Calculated properties

Within WC, S at the Se position (S_Se) in La2O2Se (space group P-3m1, #164) (1 in every 6 substituted) is found to have a computed widest band gap in the vicinity of the Fermi level of 2.318 eV and a computed occupied-unoccupied gap of 2.318 eV. Within optB88-vdW, the (11-20) surface of AlHfN2F (space group P-6m2, #187) (film 11.6 angstroms in thickness) (remark: doubtful: it includes the strain energy of another functional's geometry) is found to have an E_surf of 1.41 J/m².